Calculations on a random solid solution of SrRuAsO6 (P-31m) with DFT (r2SCAN) yield a mean abs. μ_spin in O spheres of 0.05 μ_B. With r²SCAN+U, we obtain for a random alloy of BaCo0.75Mg0.25F4 (Cc) a mean abs. μ_spin in Co spheres of 2.61 μ_B. With r²SCAN+rVV10, we obtain for a random solid solution of Ge0.938V0.062S (Pnma) a mean abs. μ_spin in V spheres of 2.33 μ_B. With DFT (r2SCAN), we obtain for a random solid solution of Ge0.5Ir0.5O2 (P42/mnm) a mean abs. μ_spin in Ir spheres of 0.18 μ_B. Calculations on a random solid solution of Ir0.25Ti0.75O2 (P42/mnm) with DFT (r2SCAN) yield a mean abs. μ_spin in Ir spheres of 0.23 μ_B. Calculations on a random solid solution of Lu2Ru0.75Sn1.25O7 (Fd-3m) with DFT (r2SCAN) yield a mean abs. μ_spin in Ru spheres of 1.22 μ_B. Calculations on a random solid solution of Al0.933Co0.067P (F-43m) with DFT (r2SCAN) yield a mean abs. μ_spin in Co spheres of 1.71 μ_B. With r²SCAN+rVV10, we obtain for a random solid solution of Ge0.938Rh0.062Se (Pnma) (remark: The cell didn't keep the structure that is given, since its layers have bonded to each other (one Rh-Se contact between them has closed from 3.36 to 2.47 Å), so its values are those of a distorted form) a mean abs. μ_spin in Rh spheres of 0.46 μ_B.